{"compound": "amorphous InGaZnO4 surface with OH at an areal density of 6.9 nm⁻²", "system": "surface Zn atom (bonded to 5 O; 3.2 Å below the adsorbate-free surface's top heavy atom) beside the adsorbed product of the step O-H* + O-AlMeCl* → (O)2AlCl* + CH4 (earlier: AlMe2Cl monomer binds at O-H and loses Me as CH4), 0.86 nm⁻² coverage", "method": "HSE06 ΔSCF on r2SCAN+rVV10 geometries", "remark": "its lab check passed, but had no case like this; one small patch, and a learned potential made the glass; the surface is metastable, as it has a lower form; its calibration, in a metal, may not carry over; the product may have lower forms", "Zn 2p3/2 core-level binding energy (CLBE, from the surface's pre-adsorption vacuum level, aligned to one measured peak) [eV]": 1026.18}
{"compound": "hydroxylated wz-ZnO(0001) (5.6 μ-OH nm⁻²)", "system": "surface Zn atom (bonded to 4 O; 1.3 Å below the adsorbate-free surface's top heavy atom; one of 2 alike) beside intact adsorbed NH3, 0.92 nm⁻² coverage", "method": "r2SCAN ΔSCF on r2SCAN+rVV10 geometries", "remark": "the slab has an unscreened polarization field; the slab's own field lowers the top's lines by roughly 0.2 eV against the substrate's; its calibration, in a metal, may not carry over; a bond of the surface opens", "Zn 2p3/2 core-level binding energy (CLBE, from the surface's pre-adsorption vacuum level, aligned to one measured peak) [eV]": 1024.48}